Q: What does r2SCAN meta-GGA give for the recoil ejection of H3O from the surface of initially bare amorphous HfO2, then modified (added HBr: 10.0 per nm²) (kick along the outward normal to the group H3O as a whole, which has no covalent bonds to the surface and whose O lies 1.36 Å below the highest atom, 1.19 nm² cell at 0 K) (remark: a learned potential made the glass)?
A: The mean d_O-H within the group before the kick is 1.01 Å, the H-Br distance at its nearest contact with the surface (before the kick) is 2.06 Å, the sum of Bader charges over the group's atoms prior to recoil is 0.70 e and the q(O) of the kicked atom (Bader partitioning, before recoil) is -1.38 e.

Task: estimate the r2SCAN meta-GGA result for the recoil ejection of H3O from the surface of α-cristobalite SiO2(101) with a single-silanol density of 4.9 nm⁻², plus 2.5 HCl/nm² (0 K, 1.63 nm² cell, kick of H3O as one unit along the outward surface normal, not covalently bound, O 0.99 Å beneath the topmost atom).
Answer: mean d_O-H within the group before the kick 1.03 Å, H-Cl distance at its nearest contact with the surface (before the kick) 1.75 Å, sum of Bader charges over the group's atoms prior to recoil 0.71 e and q(O) of the kicked atom (Bader partitioning, before recoil) -1.40 e